Relaxed structures from a DFT study of interstitial O near the interface of Hf0.5Zr0.5O2/SiO2 on Si(001)

They can include metastable forms and reference structures, such as a clean host or a free molecule. Learned potentials proposed many of the starting structures, and made any amorphous part.

A periodic cell (H4Hf17O131Si122Zr16), relaxed in r2SCAN:
290
Lattice="10.8885 0 0 0 10.8885 0 1.0861 -0.355 38.0228" pbc="T T T"
O 2.862 2.734 0.137
O 8.326 8.115 0.197
Si 4.039 3.861 0.285
Si 9.468 9.273 0.266
Si 1.6 1.736 0.411
Si 2.014 7.054 0.382
Si 4.114 9.392 0.421
Si 7.211 6.971 0.495
Si 7.518 1.802 0.569
Si 9.191 3.58 0.602
Si 0.249 8.151 1.544
Si 2.834 0.056 1.613
Si 8.489 0.022 1.716
Si 5.681 2.784 1.652
Si 3.036 5.465 1.724
Si 5.642 8.195 1.743
Si 8.318 5.385 1.797
Si 0.11 2.764 1.851
Si 4.279 1.38 2.977
Si 9.793 6.795 2.999
Si 1.538 9.533 3
Si 7.042 9.572 3.049
Si 1.568 4.157 3.072
Si 4.352 6.804 3.131
Si 9.792 1.295 3.195
Si 6.935 4.104 3.16
Si 5.635 0.026 4.386
Si 2.936 2.738 4.38
Si 8.356 2.705 4.443
Si 0.221 5.488 4.443
Si 2.92 8.188 4.388
Si 8.411 8.165 4.372
Si 5.653 5.466 4.538
Si 0.264 10.836 4.496
Si 1.613 1.37 5.793
Si 6.988 1.36 5.786
Si 4.258 4.079 5.807
Si 9.74 4.089 5.779
Si 1.576 6.843 5.786
Si 7.065 6.835 5.81
Si 4.292 9.541 5.767
Si 9.742 9.496 5.8
Si 8.367 -0.007 7.12
Si 0.219 2.724 7.138
Si 5.643 2.726 7.145
Si 2.915 5.468 7.141
Si 5.667 8.188 7.144
Si 2.957 0.014 7.166
Si 8.399 5.446 7.169
Si 0.212 8.155 7.169
Si 4.32 1.374 8.532
Si 9.722 1.356 8.485
Si 1.567 4.109 8.501
Si 7.007 4.077 8.507
Si 4.299 6.804 8.5
Si 9.752 6.801 8.545
Si 1.575 9.524 8.507
Si 7.033 9.543 8.512
Si 11.061 -0.026 9.841
Si 2.958 2.776 9.848
Si 5.698 0.021 9.88
Si 8.354 2.701 9.865
Si 5.652 5.438 9.87
Si 11.101 5.433 9.898
Si 2.953 8.173 9.866
Si 8.374 8.171 9.885
Si 1.564 1.374 11.091
Si 9.691 4.071 11.218
Si 1.588 6.811 11.23
Si 6.997 6.806 11.229
Si 4.355 9.53 11.207
Si 7.032 1.354 11.302
Si 4.323 4.094 11.284
Si 9.709 9.53 11.278
Si 2.969 0.078 12.418
Si 11.067 2.643 12.466
Si 8.338 5.449 12.592
Si 2.969 5.5 12.615
Si 5.687 8.172 12.631
Si 11.109 8.161 12.591
Si 8.333 -0.046 12.711
Si 5.682 2.722 12.679
Si 1.541 4.033 13.741
Si 1.671 9.591 13.758
Si 9.729 6.803 13.947
Si 4.283 1.3 13.951
Si 9.786 1.306 13.962
Si 4.27 6.902 14.044
Si 7.013 4.116 14.059
Si 6.998 9.471 14.16
Si 2.631 2.501 15.099
Si 10.941 5.178 15.091
Si 0.567 0.158 15.191
Si 8.729 2.96 15.217
Si 3.287 8.739 15.215
Si 5.845 5.764 15.347
Si 5.091 10.381 15.255
Si 8.233 7.844 15.467
O 1.565 1.377 15.617
O 9.854 4.072 15.7
O 7.058 6.762 15.811
H 0.85 5.814 16.162
O 3.054 3.265 16.47
O 8.161 2.2 16.55
O 11.253 10.233 16.606
H 5.368 -0.083 16.658
O 5.064 5.422 16.741
O 2.493 8.562 16.67
O 8.926 8.153 16.932
Si 1.339 9.318 17.549
O 6.439 3.585 17.9
O 9.993 5.946 17.931
Si 7.82 2.752 18.034
Si 2.537 3.362 18.002
O 1.02 3.988 18.058
Si 5.26 4.663 18.149
Si 9.784 7.537 18.177
O 11.24 8.244 18.252
O 9.176 3.526 18.521
Si 10.464 4.543 18.619
O 2.531 1.906 18.681
O 3.784 4.191 18.671
O 2.126 10.191 18.668
O 7.385 1.547 18.997
O 5.883 5.599 19.318
Si 2.056 0.653 19.569
O 8.987 7.769 19.598
O 11.375 0.876 19.916
O 6.414 10.094 19.924
Si 7.383 0.493 20.206
O 10.731 4.867 20.172
O 8.941 -0.005 20.283
Si 6.338 5.272 20.839
O 2.901 0.572 20.938
Si 10.188 0.737 20.961
O 7.807 4.693 21.138
Si 9.201 8.101 21.177
O 9.611 2.313 21.295
Hf 5.918 8.854 21.352
O 5.274 4.204 21.485
O 6.297 6.753 21.523
O 10.438 9.025 21.459
O 7.052 1.132 21.643
O 3.238 5.784 21.727
Zr 9.747 4.614 21.808
O 4.078 8.278 21.96
O 7.845 8.678 21.982
O 9.356 6.724 22.091
O 2.848 3.163 22.239
O 1.497 7.694 22.239
O 10.538 2.787 22.346
Si 3.884 4.394 22.256
Si 2.968 7.2 22.447
O 10.656 0.318 22.453
O 5.303 10.344 22.621
Hf 3.157 1.063 22.843
O 11.369 4.989 23.198
Zr 11.516 9.264 23.172
Zr 7.595 6.702 23.341
O 2.495 10.006 23.332
Hf 6.579 0.874 23.56
O 4.915 1.998 23.616
O 1.584 1.788 23.813
O 6.474 5.074 23.845
O 3.839 4.625 23.913
O 8.876 4.939 23.948
O 8.419 2.001 23.981
Hf 10.427 1.545 24.148
O 3.325 7.223 24.115
O 5.866 7.665 24.074
Hf 1.821 3.853 24.203
Zr 4.4 9.23 24.175
O 11.48 7.866 24.749
Zr 10.451 6.065 24.797
O 8.722 7.506 24.83
O 10.688 10.574 24.849
O 6.264 10.176 24.9
Zr 7.531 3.658 25.029
Hf 5.041 5.971 25.023
O 3.726 0.35 25.092
O 11.001 3.172 25.319
O 6.602 1.708 25.567
O 1.408 5.5 25.561
Zr 4.556 2.256 25.773
O 2.709 3.043 25.95
O 5.608 4.063 25.954
Hf 2.158 7.337 26.087
O 3.717 8.796 26.102
O 6.714 6.309 26.36
O 3.795 6.074 26.579
O 8.618 9.773 26.586
O 9.78 6.032 26.684
Zr 6.81 -0.229 26.795
Hf 8.306 7.614 26.839
O 1.457 0.814 26.928
O 8.014 3.769 26.94
Hf 10.526 10.426 26.879
O 9.926 1.487 27.025
O 1.285 9.14 26.962
Zr 3.024 10.504 26.975
Hf 0.954 2.762 27.215
O 4.73 0.9 27.389
O 6.513 8.813 27.619
Zr 6.513 4.945 27.927
O 1.915 6.897 28.135
O 9.97 7.97 28.109
O 7.3 1.148 28.228
O 10.397 3.941 28.26
Hf 8.892 2.512 28.427
O 2.263 3.782 28.398
O 4.921 3.663 28.465
Zr 3.376 5.495 28.568
O 8.025 6.202 28.614
Hf 9.956 5.883 28.825
O 5.231 6.412 28.93
O 2.779 9.74 28.966
O 10.612 10.37 28.958
Zr 0.835 8.532 29.078
Zr 5.625 1.898 29.258
O 0.914 1.895 29.423
O 7.316 3.48 29.45
Hf 5.792 8.342 29.462
O 5.433 10.487 29.715
O 3.744 1.518 29.95
O 11.069 6.945 30.208
O 9.258 1.894 30.331
Hf 2.362 2.969 30.286
O 2.928 5.096 30.462
O 7.398 8.214 30.457
Hf 3.638 10.381 30.598
Zr 10.894 0.519 30.681
O 9.551 4.693 30.807
O 4.43 8.485 30.971
O 0.901 9.379 30.996
O 5.841 2.547 31.314
Zr 7.926 3.27 31.472
O 1.988 0.883 31.679
O 1.047 3.696 31.724
Si 10.578 4.522 32.033
Si 7.717 8.43 32.025
O 7.084 4.978 32.147
O 3.492 3.366 32.169
Hf 11.166 7.878 32.239
O 2.401 7.228 32.339
O 9.177 7.873 32.303
O 9.883 0.148 32.396
O 7.469 9.983 32.379
Si 4.842 2.614 32.602
Zr 2.518 5.189 32.562
O 7.788 1.732 32.714
O 11.226 5.827 32.717
O 3.226 9.853 32.775
O 6.509 7.627 32.855
Si 8.398 0.275 33.015
O 4.297 1.121 32.977
O 4.742 5.968 33.044
Hf 4.066 7.97 33.036
Si 2.775 0.494 33.072
O 9.763 3.609 33.141
Si 6.389 5.972 33.182
O 5.448 3.34 33.933
O 11.207 8.738 34.024
O 1.946 0.795 34.39
O 2.441 5.228 34.523
O 8.237 0.083 34.634
O 7.202 5.854 34.592
Si 9.988 3.452 34.801
O 3.421 7.646 34.9
O 11.514 2.895 35.141
O 8.793 2.523 35.332
O 9.269 7.482 35.332
O 3.489 2.567 35.409
O 9.65 4.926 35.362
Si 1.963 1.971 35.519
Si 5.116 2.825 35.462
Si 2.453 6.489 35.539
Si 10.762 8.16 35.455
Si 7.809 1.264 35.649
O 6.198 1.598 35.618
Si 8.499 6.074 35.559
O 11.833 7.008 35.833
O 5.441 3.834 36.704
O 10.809 9.248 36.693
O 1.873 1.282 36.984
O 2.885 5.91 36.996
O 8.165 0.8 37.145
O 7.878 6.002 37.059
H 5.85 9.608 37.233
H 10.76 3.645 37.294
O 4.116 7.903 37.969

A periodic cell (H4Hf17O131Si122Zr16), relaxed in r2SCAN:
290
Lattice="10.8885 0 0 0 10.8885 0 1.0861 -0.355 38.0228" pbc="T T T"
O 2.864 2.732 0.136
O 8.329 8.113 0.196
Si 4.04 3.861 0.285
Si 9.469 9.272 0.266
Si 1.602 1.735 0.41
Si 2.015 7.053 0.381
Si 4.116 9.39 0.421
Si 7.212 6.97 0.495
Si 7.519 1.801 0.569
Si 9.191 3.579 0.603
Si 0.25 8.149 1.544
Si 2.835 0.054 1.612
Si 8.49 0.021 1.716
Si 5.681 2.783 1.652
Si 3.037 5.463 1.724
Si 5.644 8.193 1.744
Si 8.318 5.384 1.798
Si 0.111 2.762 1.851
Si 4.28 1.378 2.977
Si 9.794 6.793 2.999
Si 1.54 9.531 3
Si 7.043 9.57 3.049
Si 1.569 4.155 3.072
Si 4.353 6.802 3.131
Si 9.793 1.293 3.194
Si 6.936 4.102 3.16
Si 5.636 0.024 4.386
Si 2.937 2.735 4.38
Si 8.357 2.702 4.443
Si 0.222 5.486 4.443
Si 2.921 8.186 4.388
Si 8.412 8.163 4.372
Si 5.654 5.463 4.538
Si 0.265 10.833 4.496
Si 1.615 1.367 5.793
Si 6.989 1.358 5.786
Si 4.26 4.076 5.808
Si 9.741 4.086 5.78
Si 1.577 6.84 5.786
Si 7.066 6.832 5.81
Si 4.293 9.538 5.768
Si 9.743 9.493 5.8
Si 8.368 -0.01 7.12
Si 0.221 2.721 7.139
Si 5.644 2.723 7.145
Si 2.916 5.465 7.141
Si 5.668 8.185 7.144
Si 2.958 0.011 7.166
Si 8.4 5.443 7.17
Si 0.213 8.152 7.169
Si 4.321 1.371 8.532
Si 9.723 1.353 8.485
Si 1.568 4.106 8.502
Si 7.008 4.074 8.507
Si 4.3 6.801 8.5
Si 9.753 6.798 8.546
Si 1.576 9.521 8.508
Si 7.034 9.54 8.513
Si 11.062 -0.03 9.841
Si 2.959 2.773 9.848
Si 5.699 0.017 9.88
Si 8.355 2.697 9.865
Si 5.653 5.434 9.87
Si 11.102 5.429 9.899
Si 2.954 8.17 9.866
Si 8.375 8.167 9.885
Si 1.565 1.371 11.091
Si 9.691 4.068 11.219
Si 1.589 6.807 11.23
Si 6.998 6.802 11.229
Si 4.356 9.527 11.207
Si 7.032 1.351 11.303
Si 4.324 4.09 11.284
Si 9.71 9.526 11.279
Si 2.969 0.074 12.418
Si 11.068 2.639 12.466
Si 8.338 5.446 12.592
Si 2.97 5.497 12.616
Si 5.688 8.169 12.632
Si 11.109 8.158 12.591
Si 8.334 -0.049 12.711
Si 5.682 2.718 12.68
Si 1.542 4.029 13.741
Si 1.671 9.588 13.758
Si 9.729 6.8 13.947
Si 4.283 1.297 13.952
Si 9.786 1.303 13.963
Si 4.27 6.899 14.045
Si 7.014 4.112 14.06
Si 6.999 9.468 14.16
Si 2.631 2.498 15.099
Si 10.942 5.174 15.092
Si 0.567 0.154 15.192
Si 8.73 2.957 15.218
Si 3.287 8.736 15.216
Si 5.846 5.761 15.348
Si 5.092 10.377 15.255
Si 8.233 7.84 15.467
O 1.565 1.373 15.617
O 9.855 4.069 15.701
O 7.058 6.758 15.812
H 0.85 5.811 16.163
O 3.053 3.262 16.47
O 8.162 2.197 16.552
O 11.253 10.23 16.606
H 5.368 -0.086 16.658
O 5.062 5.421 16.741
O 2.494 8.56 16.671
O 8.927 8.15 16.932
Si 1.34 9.315 17.549
O 6.441 3.586 17.897
O 9.992 5.943 17.931
Si 7.821 2.751 18.035
Si 2.537 3.359 18.002
O 1.021 3.986 18.059
Si 5.26 4.661 18.149
Si 9.784 7.535 18.177
O 11.241 8.241 18.252
O 9.177 3.524 18.522
Si 10.464 4.541 18.619
O 2.531 1.904 18.68
O 3.784 4.188 18.671
O 2.126 10.188 18.67
O 7.382 1.548 18.999
O 5.882 5.598 19.317
Si 2.055 0.652 19.57
O 8.986 7.767 19.598
O 11.374 0.875 19.916
O 6.413 10.095 19.924
Si 7.382 0.493 20.207
O 10.732 4.867 20.173
O 8.94 -0.005 20.282
Si 6.337 5.273 20.838
O 2.9 0.572 20.938
Si 10.187 0.736 20.961
O 7.806 4.693 21.138
Si 9.201 8.101 21.176
O 9.61 2.313 21.295
Hf 5.917 8.854 21.353
O 5.273 4.205 21.485
O 6.296 6.754 21.522
O 10.437 9.026 21.457
O 7.052 1.132 21.644
O 3.237 5.785 21.727
Zr 9.746 4.615 21.808
O 4.076 8.279 21.959
O 7.845 8.678 21.982
O 9.356 6.725 22.091
O 2.847 3.164 22.238
O 1.495 7.695 22.239
O 10.536 2.788 22.346
Si 3.882 4.395 22.256
Si 2.967 7.2 22.446
O 10.654 0.318 22.454
O 5.301 10.345 22.621
Hf 3.156 1.063 22.843
O 11.368 4.989 23.198
Zr 11.514 9.264 23.172
Zr 7.595 6.703 23.34
O 2.493 10.007 23.332
Hf 6.578 0.875 23.561
O 4.914 1.999 23.616
O 1.582 1.789 23.813
O 6.473 5.075 23.844
O 3.838 4.626 23.912
O 8.875 4.94 23.948
O 8.418 2.002 23.981
Hf 10.425 1.546 24.148
O 3.324 7.224 24.114
O 5.865 7.666 24.073
Hf 1.82 3.854 24.202
Zr 4.398 9.231 24.174
O 11.479 7.867 24.749
Zr 10.451 6.066 24.797
O 8.721 7.507 24.829
O 10.688 10.575 24.848
O 6.263 10.177 24.9
Zr 7.53 3.66 25.028
Hf 5.04 5.972 25.022
O 3.725 0.351 25.091
O 11 3.174 25.318
O 6.601 1.709 25.568
O 1.407 5.502 25.561
Zr 4.555 2.258 25.772
O 2.708 3.044 25.949
O 5.607 4.065 25.953
Hf 2.157 7.338 26.086
O 3.717 8.797 26.102
O 6.713 6.312 26.358
O 3.795 6.076 26.578
O 8.616 9.775 26.585
O 9.779 6.034 26.683
Zr 6.809 -0.227 26.794
Hf 8.305 7.615 26.838
O 1.456 0.816 26.927
O 8.014 3.771 26.939
Hf 10.525 10.427 26.879
O 9.925 1.488 27.024
O 1.284 9.142 26.962
Zr 3.023 10.506 26.974
Hf 0.953 2.764 27.214
O 4.728 0.902 27.389
O 6.512 8.815 27.619
Zr 6.513 4.947 27.926
O 1.913 6.899 28.135
O 9.97 7.973 28.108
O 7.299 1.15 28.227
O 10.397 3.942 28.26
Hf 8.891 2.514 28.425
O 2.262 3.784 28.397
O 4.921 3.665 28.464
Zr 3.375 5.497 28.567
O 8.025 6.204 28.613
Hf 9.955 5.886 28.823
O 5.231 6.415 28.93
O 2.779 9.742 28.965
O 10.611 10.372 28.958
Zr 0.834 8.534 29.077
Zr 5.624 1.9 29.256
O 0.914 1.897 29.422
O 7.315 3.482 29.448
Hf 5.791 8.344 29.461
O 5.432 10.489 29.715
O 3.743 1.521 29.95
O 11.067 6.948 30.207
O 9.258 1.897 30.329
Hf 2.362 2.971 30.285
O 2.928 5.099 30.461
O 7.398 8.216 30.456
Hf 3.637 10.383 30.597
Zr 10.893 0.521 30.68
O 9.551 4.695 30.807
O 4.429 8.487 30.97
O 0.902 9.382 30.995
O 5.841 2.55 31.313
Zr 7.925 3.273 31.47
O 1.988 0.885 31.679
O 1.047 3.699 31.723
Si 10.578 4.524 32.033
Si 7.716 8.433 32.024
O 7.084 4.981 32.147
O 3.491 3.369 32.169
Hf 11.165 7.88 32.238
O 2.401 7.231 32.339
O 9.176 7.876 32.302
O 9.883 0.15 32.394
O 7.468 9.986 32.377
Si 4.842 2.618 32.601
Zr 2.517 5.191 32.561
O 7.788 1.735 32.713
O 11.226 5.83 32.716
O 3.227 9.856 32.774
O 6.509 7.629 32.854
Si 8.397 0.277 33.014
O 4.297 1.125 32.976
O 4.741 5.971 33.044
Hf 4.066 7.972 33.036
Si 2.776 0.497 33.072
O 9.764 3.611 33.141
Si 6.389 5.974 33.182
O 5.448 3.343 33.932
O 11.206 8.74 34.024
O 1.946 0.798 34.389
O 2.441 5.23 34.522
O 8.236 0.085 34.632
O 7.202 5.856 34.591
Si 9.988 3.454 34.801
O 3.42 7.648 34.899
O 11.514 2.897 35.142
O 8.794 2.525 35.332
O 9.268 7.484 35.333
O 3.489 2.569 35.409
O 9.65 4.928 35.361
Si 1.964 1.973 35.519
Si 5.116 2.828 35.461
Si 2.452 6.49 35.538
Si 10.761 8.162 35.455
Si 7.809 1.266 35.648
O 6.198 1.601 35.617
Si 8.499 6.075 35.558
O 11.833 7.01 35.832
O 5.441 3.836 36.704
O 10.809 9.248 36.693
O 1.874 1.283 36.983
O 2.884 5.91 36.995
O 8.165 0.801 37.144
O 7.878 6.003 37.059
H 5.853 9.605 37.233
H 10.76 3.645 37.295
O 4.119 7.901 37.969

A periodic cell (H4Hf17O131Si122Zr16), relaxed in r2SCAN:
290
Lattice="10.8885 0 0 0 10.8885 0 1.0861 -0.355 38.0228" pbc="T T T"
O 2.858 2.743 0.137
O 8.322 8.125 0.192
Si 4.039 3.867 0.287
Si 9.467 9.279 0.266
Si 1.601 1.742 0.416
Si 2.013 7.059 0.387
Si 4.109 9.4 0.417
Si 7.211 6.978 0.496
Si 7.519 1.808 0.572
Si 9.189 3.588 0.602
Si 0.246 8.158 1.545
Si 2.833 0.063 1.614
Si 8.49 0.03 1.718
Si 5.679 2.791 1.651
Si 3.037 5.473 1.726
Si 5.639 8.204 1.738
Si 8.317 5.394 1.797
Si 0.108 2.774 1.85
Si 4.275 1.391 2.977
Si 9.788 6.806 3
Si 1.533 9.544 2.999
Si 7.036 9.583 3.046
Si 1.564 4.169 3.071
Si 4.349 6.817 3.13
Si 9.788 1.308 3.195
Si 6.931 4.115 3.157
Si 5.631 0.038 4.383
Si 8.35 2.718 4.441
Si 2.93 2.75 4.378
Si 0.216 5.501 4.442
Si 2.915 8.201 4.386
Si 8.405 8.178 4.37
Si 0.259 -0.04 4.494
Si 5.649 5.479 4.535
Si 1.606 1.385 5.79
Si 6.979 1.376 5.782
Si 4.251 4.095 5.803
Si 9.732 4.104 5.776
Si 7.058 6.85 5.807
Si 1.569 6.859 5.783
Si 9.734 9.512 5.796
Si 4.284 9.556 5.764
Si 8.359 0.011 7.115
Si 0.211 2.74 7.134
Si 5.633 2.743 7.14
Si 2.908 5.485 7.136
Si 5.658 8.204 7.139
Si 2.949 0.03 7.162
Si 8.391 5.462 7.166
Si 11.092 8.172 7.165
Si 4.307 1.394 8.527
Si 9.711 1.375 8.481
Si 1.557 4.129 8.493
Si 6.995 4.096 8.501
Si 4.288 6.824 8.496
Si 9.741 6.821 8.54
Si 1.563 9.543 8.503
Si 7.022 9.563 8.504
Si 11.049 -0.007 9.836
Si 2.943 2.796 9.842
Si 5.687 0.041 9.87
Si 8.341 2.721 9.859
Si 5.641 5.458 9.864
Si 11.092 5.453 9.889
Si 2.941 8.194 9.861
Si 8.363 8.194 9.877
Si 1.546 1.398 11.087
Si 9.678 4.097 11.207
Si 1.574 6.832 11.223
Si 6.983 6.834 11.218
Si 4.342 9.556 11.198
Si 7.017 1.374 11.294
Si 4.306 4.117 11.275
Si 9.695 9.553 11.274
Si 2.957 0.105 12.41
Si 11.042 2.666 12.46
Si 2.953 5.523 12.609
Si 8.332 5.484 12.575
Si 5.671 8.198 12.622
Si 11.094 8.183 12.585
Si 8.317 -0.023 12.706
Si 5.665 2.745 12.665
Si 1.518 4.057 13.728
Si 1.655 9.618 13.742
Si 4.267 1.331 13.947
Si 9.712 6.834 13.949
Si 9.755 1.337 13.963
Si 7.002 4.149 14.023
Si 4.252 6.932 14.034
Si 6.98 9.495 14.154
Si 2.605 2.527 15.086
Si 10.921 5.2 15.085
Si 0.542 0.183 15.171
Si 8.691 2.998 15.213
Si 3.269 8.772 15.206
Si 5.076 10.41 15.247
Si 5.836 5.785 15.315
Si 8.211 7.873 15.471
O 1.547 1.394 15.603
O 9.83 4.097 15.688
O 7.038 6.784 15.807
H 0.834 5.83 16.157
O 8.065 2.273 16.537
O 3.006 3.304 16.454
O 11.217 10.251 16.575
H 5.353 -0.058 16.65
O 5.051 5.393 16.689
O 2.478 8.606 16.662
O 8.891 8.196 16.939
Si 1.312 9.357 17.53
O 9.962 5.995 17.914
Si 2.492 3.399 17.987
O 6.382 3.607 18.015
Si 7.777 2.782 18.05
O 0.975 4.015 18.056
Si 5.199 4.702 18.134
Si 9.764 7.584 18.178
O 11.227 8.275 18.236
O 9.133 3.584 18.474
O 3.716 4.259 18.648
Si 10.422 4.589 18.606
O 2.074 10.243 18.649
O 2.548 1.947 18.669
O 7.406 1.524 18.974
O 5.752 5.713 19.278
Si 1.992 0.712 19.542
O 9.003 7.844 19.613
O 11.322 1.011 19.825
O 6.44 10.091 19.929
Si 7.426 0.491 20.203
O 10.664 4.931 20.161
O 8.975 0.003 20.341
Si 6.236 5.311 20.77
O 2.824 0.574 20.922
Si 10.132 1.003 20.9
O 7.684 4.667 20.967
O 9.501 2.463 21.118
Si 9.16 8.089 21.212
Hf 5.89 8.859 21.338
O 5.213 4.22 21.438
O 6.253 6.751 21.525
O 7.03 1.123 21.636
Zr 9.55 4.385 21.645
O 10.339 9.036 21.654
O 3.171 5.76 21.762
O 4.056 8.256 21.95
O 9.262 6.656 22.027
O 7.788 8.661 22.009
O 2.875 3.104 22.277
Si 3.854 4.378 22.26
O 1.462 7.671 22.3
O 10.739 0.553 22.363
Si 2.948 7.193 22.465
O 5.257 10.355 22.627
Hf 3.213 0.997 22.81
O 11.098 3.491 22.809
O 11.418 4.906 23.104
Zr 11.52 9.284 23.214
Zr 7.593 6.683 23.313
O 2.532 9.97 23.356
Hf 6.618 0.848 23.544
O 4.952 1.963 23.645
O 6.503 5.043 23.849
O 1.708 1.657 23.928
O 8.483 2.03 23.947
O 3.858 4.595 23.919
O 8.924 4.887 23.898
Hf 10.497 1.582 24.098
O 3.329 7.209 24.127
O 5.864 7.632 24.09
Zr 4.424 9.202 24.203
Hf 1.895 3.725 24.26
Zr 10.412 6.045 24.824
O 8.709 7.457 24.84
O 11.442 7.867 24.774
O 10.668 10.624 24.824
O 6.338 10.14 24.877
Zr 7.567 3.638 25.029
Hf 5.057 5.936 25.03
O 3.814 0.274 25.145
O 11.068 3.145 25.39
O 1.417 5.499 25.456
O 6.672 1.676 25.562
Zr 4.612 2.205 25.78
O 2.771 3.014 25.989
O 5.64 4.025 25.96
Hf 2.163 7.305 26.073
O 3.739 8.739 26.131
O 6.715 6.287 26.378
O 3.789 6.019 26.573
O 8.662 9.74 26.594
O 9.788 5.986 26.676
Zr 6.862 -0.244 26.778
O 1.502 0.773 26.939
O 8.042 3.749 26.947
Hf 8.307 7.593 26.857
Hf 10.565 10.419 26.873
O 1.306 9.116 26.962
Zr 3.069 10.46 26.995
O 9.969 1.463 27.085
Hf 0.983 2.711 27.27
O 4.783 0.873 27.41
O 6.542 8.802 27.623
Zr 6.528 4.915 27.932
O 1.911 6.854 28.121
O 9.989 7.915 28.114
O 7.331 1.122 28.235
O 10.424 3.922 28.285
Hf 8.909 2.499 28.444
O 2.286 3.759 28.422
O 4.942 3.64 28.48
Zr 3.393 5.475 28.575
O 8.043 6.176 28.615
Hf 9.973 5.857 28.851
O 5.244 6.4 28.927
O 2.808 9.692 28.981
O 10.632 10.333 28.953
Zr 0.853 8.503 29.077
Zr 5.648 1.867 29.267
O 0.944 1.862 29.433
O 7.33 3.458 29.463
Hf 5.805 8.328 29.465
O 5.452 10.466 29.736
O 3.762 1.492 29.958
O 11.094 6.921 30.22
O 9.285 1.878 30.344
Hf 2.387 2.948 30.307
O 2.951 5.079 30.474
O 7.412 8.192 30.46
Hf 3.653 10.358 30.613
Zr 10.909 0.489 30.684
O 9.564 4.686 30.814
O 4.452 8.464 30.984
O 0.917 9.358 30.996
O 5.856 2.526 31.325
Zr 7.939 3.252 31.485
O 2.001 0.864 31.688
O 1.059 3.681 31.728
Si 10.592 4.509 32.04
Si 7.732 8.408 32.028
O 3.505 3.346 32.182
O 7.095 4.96 32.152
Hf 11.183 7.862 32.247
O 2.417 7.213 32.348
O 9.193 7.851 32.3
O 9.899 0.123 32.399
O 7.487 9.96 32.385
Si 4.857 2.595 32.612
Zr 2.533 5.175 32.571
O 7.806 1.709 32.718
O 11.242 5.812 32.727
O 3.239 9.836 32.782
O 6.525 7.606 32.859
Si 8.414 0.252 33.022
O 4.31 1.102 32.986
Hf 4.083 7.953 33.047
Si 2.788 0.476 33.082
O 9.771 3.597 33.144
O 4.754 5.951 33.053
Si 6.402 5.953 33.188
O 5.463 3.326 33.938
O 11.216 8.731 34.026
O 1.956 0.781 34.397
O 2.453 5.218 34.532
O 8.248 0.069 34.641
O 7.214 5.837 34.596
Si 9.997 3.442 34.806
O 3.433 7.635 34.907
O 11.523 2.885 35.14
O 8.8 2.513 35.331
O 9.278 7.473 35.33
O 3.498 2.556 35.409
O 9.66 4.917 35.364
Si 1.972 1.962 35.522
Si 5.125 2.816 35.468
Si 2.461 6.481 35.547
Si 10.769 8.155 35.458
O 6.206 1.587 35.622
Si 8.51 6.064 35.563
Si 7.817 1.254 35.653
O 11.841 7.003 35.833
O 5.447 3.83 36.704
O 10.814 9.246 36.69
O 1.876 1.279 36.988
O 2.888 5.906 37.005
O 8.173 0.796 37.149
O 7.886 6 37.06
H 5.841 9.615 37.227
H 10.758 3.65 37.292
O 4.109 7.911 37.967
